DFT results

| Formula | Space group | System | Functional | Remark | Result |
|---|---|---|---|---|---|
| the aqueous equilibrium [Cu(H2O)6]²⁺ + CH4N2S ⇌ [Cu(CH4N2S)(H2O)5]²⁺ + H2O | - | ligand, in any protonation state: thiourea | ωB97M-V/SMD//B3LYP-D4 with 12 explicit outer waters | this method missed its lab check; the method's mean absolute error on like measurements is 1.8 log units; a structure keeps a stray imaginary mode | log10 K$_{assoc}$ at T = 25 °C 3.0; standard Gibbs free energy change for the reaction at 25 °C -17.0 kJ mol⁻¹ |
| gaseous RhF2Cl | - | name: chlorodifluororhodium | PBE0-D3(BJ)//ωB97X-D3(BJ) | the singlet is spin-contaminated, so the true gap is probably about twice this | electronic energy difference (singlet minus triplet) 0.33 eV |
| a-Al$_{2}$O$_{3}$ (7.2 OH/nm²) | - | reaction O-H* + SiMe3(OMe) → O-SiMe3* + MeOH (SiMe3(OMe) = methoxytrimethylsilane), A = 1.11 nm², P = 10 Pa | transition-state theory on optB88-vdW//r2SCAN+rVV10 | not checked against measurements; one patch of a glass that a learned potential made; the slab has a lower form | Arrhenius desorption energy E$_{des}$ of the gaseous product, T = 250 °C 0.68 eV; log10 of the desorption rate constant of the gaseous product in s⁻¹ at 250 °C 11.5 |
| surface step AlH(CH$_{3}$)$_{2}$Cl* + Ir(CO)$_{3}$* → Al(CH$_{3}$)$_{2}$Cl* + IrH(CO)$_{3}$* on the Al/Ir-terminated (110) face of IrAl | - | - | rev-vdW-DF2 | this method missed its lab check; a bond is so stretched that an adsorbate may be little more than its pieces | activation barrier with respect to the separately adsorbed reactants 1.05 eV |
| CuAu-ordered Ga$_{0.5}$Al$_{0.5}$As | P$\bar{4}$m2 | substitutional Zn on the Al site, atomically ordered alloy | HSE06 hybrid DFT | may be too deep; not checked against measurements | acceptor level (-/0) above E$_{v}$ 0.23 eV; acceptor level (-/0) below E$_{c}$ 1.62 eV |
| gas-phase dissociative electron attachment e⁻ + Hdmpd → CH3CCHC(CH2)CH3 + CH3⁻ | - | parent molecule: 2,4-dimethyl-1,3-pentadiene | ωB97M-V//ωB97X-D3(BJ) | not checked against measurements | thermochemical threshold E$_{th}$(0 K) 4.05 eV |
| amorphous WO3 with 4.1 OH per nm² (a model of tungsten's native oxide) | - | reaction C4H9S* → C4H8 + S* + H* at a full inhibitor layer of butanethiol (bound by BuSH + OH* → C4H9S* + H2O; 4.1 per nm²), 1.46 nm² cell | transition-state theory on HSE06-D3(BJ)//r2SCAN+rVV10 | r2SCAN+rVV10 missed its lab check on layers' densities and losses; one patch of a glass that a learned potential made; the loss may only thin the layer | log10 of the net turnover frequency in s⁻¹ at 150 °C, neglecting competing reactions -9.5; log10 of the net turnover frequency in s⁻¹ at 250 °C, neglecting competing reactions -5.2; log10 of the net turnover frequency in s⁻¹ at 350 °C, neglecting competing reactions -2.4; log10 of the net turnover frequency in s⁻¹ at 450 °C, neglecting competing reactions -0.3 |
| amorphous InGaZnO$_{4}$ generated with a cooling rate of 3 K/ps | - | Zn atom (bonded to 4 O at 1.87 to 2.12 Å), non-defective cell, melt-quench realization 5 | r2SCAN meta-GGA | such values missed their lab check; a learned potential made the glass | zinc-67 quadrupolar coupling C_Q 28.8 MHz; electric-field-gradient (EFG) asymmetry η 0.75 |
| clean InP(001)-2×4 with mixed dimers | - | reaction GaCl3(g) → GaCl2* + Cl* (dissociative adsorption; GaCl2 goes to the P atom and Cl to the In atom) at the two atoms of one dimer (bare In and bare P), 2.77 nm² cell | ωB97M-V//r2SCAN+rVV10 | r2SCAN+rVV10 missed its lab check on barriers; the saddle may be that of another motion | activation energy from the adsorbed state 0.40 eV; transition state energy with respect to the isolated reactants -1.72 eV; reverse activation barrier E$_{a}$(rev) 0.01 eV; overall reaction barrier, maximum energy rise from any state to a subsequent state 0.40 eV |
| the reaction CH3CH2CH2* → CH3CHCH2* + H* on W(110) | - | - | optB88-vdW//rev-vdW-DF2 | the same calculation in rev-vdW-DF2 missed its lab check | activation barrier relative to the adsorbed reactant 0.29 eV |
| gas-phase reaction Ga(OtBu)3 + HF → GaF(OtBu)2 + tBuOH | - | - | r2SCAN-D4//ωB97M-V | not checked against measurements; the saddle lies below the separated products; the reactants first form a complex; the barrier from the reactants' complex may be much higher | enthalpy of activation at 298 K (one step, relative to separated reactants) -59.3 kJ mol⁻¹ |
| Rh(111) with 4.0 Br per nm² on its terrace | - | etch step *RhBr2 + *Br → RhBr3(g) (the Rh is an adatom, and takes Br from the terrace), 0.99 nm² cell | rev-vdW-DF2//r2SCAN+rVV10 | not checked against measurements; its electronic state is in doubt; r2SCAN+rVV10's magnetism here may be an artefact | reaction energy, final state the adsorbed product in its most stable form found -0.19 eV |
| alpha-silicon nitride | - | substitutional Ce on the Si site, 6c Wyckoff site, 4 N neighbors, mean distance 1.74 Å | r2SCAN meta-GGA | this charge state isn't settled | Q$_{Bader}$(Ce), q = +2 2.15 e |
| bixbyite indium(III) oxide | - | O self-interstitial paired with substitutional Si on the In site, minimum-energy configuration at every charge state | HSE06 hybrid DFT | not checked against measurements | double donor level (+/2+) above E$_{v}$ 0.64 eV; rate of change with pressure of E$_{T}$ − E$_{V}$ for the (+2/+1) level -8 meV/GPa; pressure coefficient of E$_{C}$ − ε(+2/+1) 45 meV/GPa |
| the gas-phase dissociative electron attachment e⁻ + MoO(NH2)2 → MoO(NH2)⁻ + NH2 | - | - | B2GP-PLYP-D3(BJ)//ωB97X-D3(BJ) | not checked against measurements; a ground state's spin is unsure; spin-contaminated | thermochemical threshold E$_{th}$(0 K) 2.91 eV |
| the reaction CH3OH* → CH3O* + H* on Co/Si-terminated CoSi(100) | - | - | optB88-vdW//rev-vdW-DF2 | the same calculation in rev-vdW-DF2 missed its lab check | activation barrier relative to the adsorbed reactant 0.81 eV; E$_{a}$,app (from the gas-phase reactant) -0.04 eV |
| bond scission step MoONCl$_{2}$* → MoOCl$_{2}$* + N* on the Mo/N-terminated (001) facet of β-Mo$_{2}$N | - | - | optB88-vdW//rev-vdW-DF2 | the same calculation in rev-vdW-DF2 missed its lab check | activation barrier relative to the adsorbed reactant 1.68 eV |
| aqueous oxidation of the Si-B bond of SiH2(OH)-BH3⁻ (a cluster model of boron-doped silicon) by peracetic acid | - | 3 additional explicit water molecules, 1 M etchant, single-step oxidation | PBE0-D3(BJ)/SMD//B3LYP-D4 | this method missed its lab check | Gibbs free energy of activation ΔG‡ at 25 °C for the greatest climb from the reactants or any previously reached minimum 88.9 kJ mol⁻¹; log10 k (Eyring, per bond, k in s⁻¹, 25 °C, 1 M etchant) -2.8 |
| PtAl$_{2}$ (platinum dialuminide) | Fm$\bar{3}$m | O interstitial defect, most stable position, O coordination: 2 Al + 1 Pt, O precursor: H$_{2}$O, by-product: H$_{2}$ | r2SCAN meta-GGA | not checked against measurements; a lower, broken-up form of the interstitial isn't counted | solution energy E$_{sol}$ excluding zero-point energy 0.77 eV; E$_{sol}$ (with ZPE) 0.55 eV |
| a-Ga-Zn-O (cation ratio Ga:Zn = 2:1) | - | O atom (bonded to 2 Ga and 1 Zn; 2.84 Å from the defect) at an O vacancy (charge +2; the missing O was bonded to 3 Ga; nearest metals Ga at 2.2 Å, Ga at 2.2 Å, Ga at 2.8 Å, Ga at 3.3 Å and Zn at 3.4 Å) | HSE06 on r2SCAN geometries | such values missed their lab check; a learned potential made the glass; includes a lasting rearrangement of the glass | C_Q (e²qQ/h) of ¹⁷O 5.81 MHz |
| phosphosilicate glass with one P to eight Si (modelled as Si32P4O74) | - | one Ne atom, at one cell's bottleneck, in a ring of 9 Si, 1 P and 10 O atoms, centred 2.15 Å from the nearest atom of the undisturbed glass, closest contact Ne to O 2.46 Å | r2SCAN+rVV10 | the glass is a bond-switching model | length of the activated jump 4.0 Å; maximum net host-atom displacement Δr$_{max}$ for the jump 0.1 Å; barrier height of that single hop above the higher of its two minima, at coarser numerical settings 0.25 eV; ΔE‡ for that one hop from the deeper to the shallower site (coarser settings) 0.43 eV |
| Ta on W's site in free-standing monolayer WSe2 (2H) under 2% biaxial tension | - | - | dielectric-dependent range-separated hybrid r2SCAN | a charge is only barely stable | ground-state charge for electron chemical potential at midgap -1 e; largest stable q (signed) 1 e; lower end of the range of stable charges -1 e |
| SnO2 (P42/mnm) with Cl on 1.56% of the O sites (8.6×10²⁰ cm⁻³) | - | periodic array of neutral dopants, at the undoped r2SCAN lattice, site symmetry mm2, no spin-orbit coupling | r2SCAN meta-GGA | not checked against measurements; another form is close in energy, and other methods may prefer it | relative band velocity at E$_{F}$ (doped/undoped, with the dopant-array band-folding correction) 0.99; unfolded-band spectral weight at k$_{F}$ 98 %; site-projected band weight on Cl (Fermi surface) 1.0 %; pre-doping band weight on the replaced atom at E$_{F}$ 0.7 % |
| cyclic adsorbate CH(SiI$_{3}$)CHCHCHCH on the silicon-terminated (011) facet of RhSi (MnP-type phase, lattice constants b < a < c) | - | - | rev-vdW-DF2 | - | zero-point energy change on adsorption (ΔZPE) 0.01 eV; total net Bader charge summed over the adsorbate atoms -1.16 e; Δφ on adsorption at 1.58 nm² per adsorbate -0.18 eV; highest harmonic vibrational frequency of the adsorbate 3105 cm^-1 |
| sulfur at an asymmetric Σ75 (3 $\bar{4}$ 0)/(2 $\bar{1}$1 10) grain boundary with a misorientation of 52.2° in CsCl-type NiAl | - | lowest-lying configuration found, 3.25 solute atoms nm⁻² | r2SCAN meta-GGA | the solute changed the boundary's structure | minimum S-Ni distance 2.18 Å; mean Voronoi volume of the sulfur solutes 14.4 Å³ |
| amorphous In-Ga-Zn oxide (In:Ga:Zn = 1:1:2) | - | O atom (bonded to 4 Zn at 1.90 to 1.97 Å), defect-free, quenched sample 3 | r2SCAN meta-GGA | such values missed their lab check; a learned potential made the glass | C_Q (e²qQ/h) of ¹⁷O -2.62 MHz; electric-field-gradient (EFG) asymmetry η 0.30 |
| Ir (iridium) | Fm$\bar{3}$m | Si substituting for Ir at an intrinsic stacking fault (ISF) on (111) | RPBE on r2SCAN geometries | not checked against measurements | segregation energy at the site closest to the fault plane (negative = bound) -0.233 eV |
| reaction Co(tmeda)Cl* → Co(tmeda)* + Cl* on Si-terminated CoSi2(111) | - | tmeda: tetramethylethylenediamine | harmonic transition-state theory on RPBE//rev-vdW-DF2 | no saddle was found on the path | log10 k$_{fwd}$ (s⁻¹) at 200 °C 11.7; log10 k$_{fwd}$ (s⁻¹) at 300 °C 12.1; log10 k$_{fwd}$ (s⁻¹) at 400 °C 12.3; 300 °C reverse rate constant per site at unit coverages, log10(k/s⁻¹) 7.9 |
| bare Cu(111) | - | reaction AlMe3 → C3H8Al* + H* (by C-H scission; AlMe3 = trimethylaluminium), 0.88 nm² cell, gas at 10 Pa | transition-state theory on rev-vdW-DF2//r2SCAN+rVV10 | this method missed its lab check on sticking probabilities | Arrhenius activation energy E$_{a}$ with the adsorbed state as initial state, T = 250 °C 0.92 eV; log10(k/s⁻¹) from the adsorbed state at 250 °C 3.7; decadic logarithm of the reverse reaction rate constant, k in s⁻¹, at 250 °C 6.5; log10 of the reaction probability per impingement at T = 250 °C -7.1 |
| polar orthorhombic (Pca2_1) ZrO$_{2}$, Ge on 6.25% of cation sites, dopants filling adjacent cation planes in turn, planes normal to the polar phase's c axis | - | at zero stress, Zr$_{30}$Ge$_{2}$O$_{64}$ supercell without domain walls, tensor axes: 1 long axis, 3 along P (P = 0 in fluorite) | r2SCAN meta-GGA | not checked against measurements | C44 70 GPa; C55 38 GPa; C66 84 GPa |
| amorphous CaMgSi$_{2}$O$_{6}$ network | - | reaction Mg-O + H2O → Mg-OH + H-O of one molecule with one Mg-O bond, at one 2.02 Å bond picked for a low transition state and for a low product, with the attacked Mg bonded to 5 O, and the leaving O to 1 Si, 1 Mg and 1 Ca at angles of 88° and 118° to the bond | transition-state theory on r2SCAN+rVV10 | not checked against measurements; a learned potential made the glass; other bonds change too; may be several orders of magnitude too high; the search is unsure in glasses with a metal; includes the molecule's move from another atom, where it may react more easily; the attacked bond doesn't fully break; no tunnelling or back reaction | log10 of the first-order rate constant in s⁻¹ at 25 °C for a molecule adjacent to the bond 8.8 |
| rutile tin dioxide | - | substitutional In on the Sn site, net charge -1 e | r2SCAN meta-GGA | such values missed their lab check, which had only other elements | initial-state chemical shift of the Sn 3d binding energy with respect to the defect-free host, averaged over 2 atoms located 3.2 Å from the center of the defect -0.52 eV; initial-state chemical shift of the Sn 3d binding energy with respect to the defect-free host, averaged over 3 atoms located 3.7 Å from the center of the defect -0.37 eV |